Computed values

1. Ti10Sn7 [P-31m]: DFT (r2SCAN) volume per atom 19.1 A^3/atom